First-principles data

[r2SCAN+U+rVV10] monoclinic Al1 Br6 Fe1 (Cm, no. 8): calculated least direct gap = 1.98 eV